Simulation summary

compound	symmetry	system	functional	remark	result
TiCo	Pm-3m	-	WC	doubtful: the cell isn't fully relaxed	density of states within about 0.2 eV of the Fermi energy 1.378 states/eV per atom; Fermi-surface average of vF 3.219 10⁵ m/s; highest spin moment of any atom 0.000 μ_B
SbSeCl	P21/m	-	HISS+SOC	-	theoretical band gap 1.45 eV
IrAg2CuAl4	P3m1	-	BEEF-vdW	-	E_form -0.23 eV atom⁻¹
MnCoB2	Pmc21	-	LDA	-	density of states within about 0.2 eV of the Fermi energy 0.879 states/eV per atom; spin polarization near the Fermi level -7.38 %; highest spin moment of any atom 1.188 μ_B; magneto-crystalline anisotropy energy per atom (positive values indicate an easy axis) 0.003 meV per atom; E_MCA/V (easy axis positive) 0.072 MJ/m³; orbital moment of the most magnetic element 0.011 μ_B
CO2	R-3m	at 1.5 GPa	HSE06+D3	doubtful: two programs disagree under rVV10	theoretical direct band gap 9.433 eV
Ca2TeF2	P-3m1	-1.5% biaxial strain in the (11-20) plane	r2SCAN	-	theoretical band gap 1.90 eV
LaSH	P-6m2	-	PET-OMAD-S (machine-learned potential)	-	E_form -1.47 eV atom⁻¹
Co7Pd2	P-62m	-	PET-OMat-S (machine-learned potential)	-	elastic stiffness c44 27.50 GPa; Poisson's ratio (Voigt–Reuss–Hill average) 0.379; longitudinal wave velocity of the polycrystalline aggregate 4.874 km/s; polycrystalline transverse sound velocity 2.152 km/s; Debye temperature derived from elastic moduli 314.9 K
Al5P2AsSb2	I-4m2	-	r2SCAN	-	bulk modulus B 72 GPa
ZrTeSe2	Pm	-	r2SCAN+D3(BJ)	-	E_form -1.08 eV atom⁻¹
TiNi6Sb	P4/mmm	-	PBEsol	-	density of states within about 0.2 eV of the Fermi energy 0.518 states/eV per atom
InGa2TeSe2	-	2D slab, +2% uniaxial strain in its plane, at right angles to a shortest lattice vector	SCAN	doubtful	electron affinity χ 4.01 eV